First-principles data

| Compound | Space group | Case | Method | Remark | Formation energy from the elements [eV/atom] |
|---|---|---|---|---|---|
| HfTaSi2 | Pmmm, #47 | - | MACE-MPA-0 (machine-learned potential) | - | -0.31 |
| Fe3CoPt3Ni5 | Pmm2, #25 | - | SevenNet-l3i5 (machine-learned potential) | - | -0.14 |
| YZn3C2 | P6/mmm, #191 | - | PET-OMat-S (machine-learned potential) | - | 0.63 |
| Sr2RuNbO6 | P4/mmm, #123 | - | DFT (LDA) | doubtful: it includes the strain energy of another functional's geometry | -2.77 |
| IrNiCu2 | Cm | - | DFT-PBE | doubtful: it includes the strain energy of another functional's geometry | 0.10 |
| AlB5P6 | Amm2, #38 | - | SevenNet-0 (machine-learned potential) | doubtful: it includes the strain energy of another functional's geometry | 0.17 |
| Zn3SeTe2 | C2221, #20 | - | AM05 | doubtful: it includes the strain energy of another functional's geometry | -0.49 |
| Pb2ZnSeTe2 | P-3m1 | - | DFT-PBE | - | -0.36 |
| WReSe4 | P-6m2, #187 | - | DFT-r2SCAN | doubtful: it includes the strain energy of another functional's geometry | -0.35 |
| ordered Ga0.5In0.25Al0.25P | P3m1, #156 | P3m1 chemical order, 30% hetero-pairs | DFT-PBEsol | - | -0.36 |
| CuZnCl4 | P-4m2, #115 | - | PBE+D3 | doubtful: it includes the strain energy of another functional's geometry | -0.90 |
| ordered Sn0.5Si0.5ZrO4 | Cmm2, #35 | - | SevenNet-0+D3(BJ) (machine-learned potential) | - | -2.73 |
| MgAg2SnSe4 | C2/m, #12 | - | PET-OMAD-S (machine-learned potential) | - | -0.45 |
| LiSrIn3P4 | P-43m, #215 | - | DFT-PBEsol | - | -0.39 |
| Co2Al13Zn | Amm2, #38 | - | PET-OMat-S (machine-learned potential) | doubtful: it relaxed to a cell whose proportions differ from the given one's by over 8% | -0.04 |
| Ca2In2O5 | Ima2, #46 | - | optB88-vdW | doubtful: it includes the strain energy of another functional's geometry | -2.43 |